## isolated Cr adatom at the B-type step (triangular microfacet) on Ru(0001)
r2SCAN+rVV10 results
remark: this method missed its lab check on metal adatoms; the program warned about an electronic state; functionals disagree on its spin; the slab's magnetism may be an artefact
adsorption energy of the adatom attached to the step from the lower terrace, free-atom reference (negative = bound): -3.637 eV

## amorphous In-Zn mixed oxide with a molar In-to-Zn ratio of 5:1, O atom (bonded to 4 In; 2.72 Å from the defect) at an O vacancy holding two H (charge 0; as two H on metals; the missing O was bonded to 3 In; nearest metals In at 1.8 Å, In at 2.3 Å, In at 2.4 Å, In at 3.1 Å and In at 3.3 Å)
r2SCAN results
remark: not checked against measurements; a learned potential made the glass; with the core hole its sign may differ
initial-state O 1s core-level shift (CLS) from the mean O binding energy in the defect-free film: 0.29 eV
initial-state ΔBE(O 1s) vs. the same atom without the defect: 0.26 eV

## gas-phase ion-pair formation e⁻ + Ti(NMe2)2(OH)2 → Ti(NMe2)(OH)2⁻ + NMe2⁺ (rearranged) + e⁻
B2GP-PLYP-D3(BJ)//ωB97X-D3(BJ) results
remark: not checked against measurements; a ground state's spin is unsure
thermochemical onset at 0 K: 8.91 eV

## fluorinated monoclinic HfO2(-111), with 18.3 F per nm², one impact of a neutral 25 eV Ne atom, incident along the normal, aimed at a point 0.1 Å from the highest Hf atom, on a line that passes 0.54 Å from F 1.8 Å above the top and 0.10 Å from Hf at the top, slab at 0 K, depths below the host's highest atom, negative above it
r2SCAN molecular dynamics results
remark: one trajectory, not a mean
Ek(slab) after 0.8 fs: 0.00 eV
Ek(slab) after 5 fs: 0.00 eV
Ek(slab) after 9.3 fs: 0.17 eV
Ek(slab) after 13.5 fs: 5.98 eV
Ek(slab) after 16 fs: 12.35 eV
Ek(slab) after 24.8 fs: 13.72 eV

## SiHCl₃ on the bare GaAs(110) surface, 0.74 intact molecules per nm²
HSE06-D3//r2SCAN+rVV10 results
remark: the same calculation in r2SCAN+rVV10 missed its lab check; at best metastable, as a reacted form is lower in r2SCAN+rVV10
adsorption energy (negative if bound): -0.67 eV

## titanium-doped HfO₂, antipolar orthorhombic phase (Pbca), dopant concentration 6.25% of cation sites, +2% biaxial strain relative to the polar phase's (001) plane, lowest-energy orientation for this phase, one Hf₃₀Ti₂O₆₄ SQS cell
LDA results
remark: not checked against measurements
minimum pseudocubic lattice parameter: 4.853 Å
second-longest pseudocubic lattice parameter: 5.057 Å
longest cell edge in the pseudocubic setting: 5.273 Å

## hydrolysis of the Ge–O bond in the SiGe cluster model GeH₂(SiH₃)-OH by H2O in aqueous solution, 3 additional explicit water molecules, pure water, associative mechanism
PBE0-D3(BJ)/SMD//B3LYP-D4 results
remark: this method missed its lab check
Gibbs free energy barrier at 25 °C (largest rise from the reactants or any preceding minimum): 98.5 kJ mol⁻¹
log10 of the per-bond transition state theory rate in s⁻¹ at 25 °C in pure H2O: -4.5

## bare Ir(111), Cl atom (bonded to Nb) of intact adsorbed NbCl5, coverage 0.98 per nm²
r2SCAN+rVV10 results
length of the Cl–Nb bond: 2.34 Å
vertical position with respect to the top non-H surface atom prior to adsorption: 4.5 Å

## [CrO₂(C₄H₅O₆)(OH)] (solvent: water), tetrahedral, singlet, ligand bound by 1 alcohol O, protonated at alcohol O and carboxyl O ×2; ligand, in any protonation state: L-tartrate
ωB97M-V/SMD//B3LYP-D4 with no outer waters results
Wiberg bond order between chromium and the ligand's alcohol oxygen: 0.81
Wiberg bond index for Cr–O(oxido): 1.80
Wiberg index for the chromium–hydroxide bond: 0.86

## amorphous In-Ga-Zn oxide (In:Ga:Zn = 5:1:3), O atom (neighbours In at 2.06 Å (which has 4 O), In at 2.21 Å (6 O), In at 2.24 Å (5 O), In at 2.25 Å (6 O); 2.52 Å from the defect) at an O vacancy (charge +2; the missing O was bonded to 3 In and 1 Zn; nearest metals Zn at 2.2 Å, In at 2.4 Å, In at 2.5 Å, In at 2.6 Å and In at 3.0 Å)
LAK ΔSCF on r2SCAN geometries results
remark: not checked against measurements; a learned potential made the glass; without the cell's charged background, about 0.2 eV higher per unit of positive charge
O 1s core-level binding energy shift relative to the O average in the defect-free film: 0.28 eV

## aqueous cleavage of the Si-O bond of Si(OH)3-OH by water (helped by acetic acid), explicit solvation by 3 further H2O, 1 mol dm⁻³ etchant, associative mechanism as an alternative to the lowest route found
ωB97M-V/SMD//B3LYP-D4 results
remark: this method missed its lab check
Gibbs free energy barrier at 25 °C (largest rise from the reactants or any preceding minimum): 81.1 kJ mol⁻¹

## regular Si-Si bond with added H and OH near the interface of SiO2 on Si0.75Ge0.25(001) strained to Si, distance from interface 1 into the Si₀.₇₅Ge₀.₂₅: 1.6 Å
HISS results
remark: one site in one model; shallow levels aren't counted; a lower structure may be missing; its depth differs with its charge
thermodynamically stable charge state for all Fermi levels in the Si₀.₇₅Ge₀.₂₅ gap: 0.00 e

## cubic boron nitride, complex of the B vacancy and a H interstitial defect, charge 0, spin 1, about C3v symmetry, nucleus: B with 4 N at 1.53 to 1.58 Å, 1.53 Å from the atom with the most spin, mean of 6 alike
DD-PBE0 on HSE06 geometries results
isotropic ¹¹B hyperfine coupling constant: -6.98 MHz
A_dip(¹¹B) (A∥ = A_iso + 2A_dip): 1.39 MHz
nuclear quadrupole coupling constant of ¹¹B: -0.32 MHz
spin-up minus spin-down electron count in the atom's Voronoi cell: -0.002 electrons

## clean, distorted cubic TaN(100) surface, surface Ta atom (bonded to 5 N, and to O of the adsorbate; 0.5 Å below the adsorbate-free surface's top heavy atom; one of 4 alike) beside intact adsorbed Ti(OiPr)4, surface coverage 0.65 nm⁻²
RPBE ΔSCF on r2SCAN+rVV10 geometries results
remark: its lab check passed, but had no case like this; the thin slab distorts; the surface is metastable, as it has a lower form; the slab is probably too thin, so it may be 0.4 eV off
binding energy offset of the tantalum 4f7/2 photoemission peak from the substrate's own peak: -0.09 eV

## F on O's site in amorphous In-Ga-Zn oxide (In:Ga:Zn = 1:3:2), charge +1, as a fluoride ion, with F bonded to In at 2.11 Å, In at 2.16 Å, Ga at 2.31 Å
r2SCAN results
remark: a learned potential made the glass; it settled at another place or with other bonds
ω_max of the defect (harmonic, host fixed): 462 cm-1
Bader charge of that F: -0.79 e

## zinc-blende ZnS [F-43m], Au on Zn's site, net spin 2 μB at charge +1 and 1 μB at charge 0
DD-r2SCAN results
configuration coordinate displacement ΔQ for the +1/0 transition: 2.61 amu^½ Å
maximum ionic displacement between the +1 and 0 charge states: 0.13 Å